Calculated properties

At the DFT-PBEsol level, LiH (space group Fm-3m, #225) (-1% (001) biaxial strain) shows a low-frequency dielectric constant of 14.0. As measured, unstrained LiH (Fm-3m) has a static permittivity of 12.9 (298 K, 7Li isotope).
At the DFT-PBE level, Cu2InGaO4 (space group P-3m1) (remark: doubtful) shows a low-frequency dielectric constant of 10.4.
At the DFT-PBEsol level, RbBr (space group Fm-3m, #225) (at the lattice parameters of RbCl) shows a low-frequency dielectric constant of 4.4. Experiment gives unstrained RbBr (Fm-3m) a static permittivity of 4.88 (single crystal, 298 K).
At the DFT-PBEsol level, Zn2CdS2Se (space group I-4m2, #119) (remark: doubtful) shows a low-frequency dielectric constant of 9.9.
According to DFT-PBEsol, ZnMgO2 (space group Pmmn, #59) (-1% (010) biaxial strain) has a low-frequency dielectric constant of 15.6.
At the DFT-PBE level, Al2S3 (space group R-3c, #167) (-3% (0001) biaxial strain) shows a low-frequency dielectric constant of 14.7.
According to DFT-PBEsol, TaScO4 (space group Cmmm, #65) (-3% (100) biaxial strain) has a low-frequency dielectric constant of 36.3.
At the DFT-PBE level, Li3Bi (space group P63/mmc) (-0.8% uniaxial strain along [0001]) (remark: doubtful) shows a low-frequency dielectric constant of 14.4.
According to DFT-PBE, zinc-blende BeS (uniaxially strained by -3% along [001], zero transverse strain) has a low-frequency dielectric constant of 7.2.
At the DFT-PBEsol level, tetragonal PbTiO3 (space group P4mm) (-1% biaxial strain in the (110) plane) shows a low-frequency dielectric constant of 86.0. As measured, unstrained PbTiO3 (P4mm) has a static permittivity of 200 (ceramic, approximate).
At the DFT-PBEsol level, rhombohedral TiBaO3 shows a low-frequency dielectric constant of 48.5. Measurements on TiBaO3 (R3m) find a static permittivity of 500 (trigonal, 173 to 203 K, approximate, below 1e8 Hz).
At the DFT-PBE level, InGaAlP3 (space group Imm2) shows a low-frequency dielectric constant of 12.7.